DFT results

| Crystal | Symmetry | System | Theory | Result |
|---|---|---|---|---|
| Ba2AgSbO6 | I4/m | (100) surface, 5.6 Å film | HSE06 | mean nearest-neighbor separation 2.065 Å; separation of the film's two opposite outermost atomic planes 5.073 Å; shortest interatomic distance 1.871 Å |
| ZnSiSbAs | I212121 | - | PBEsol | volume per atom 24 Å³/atom |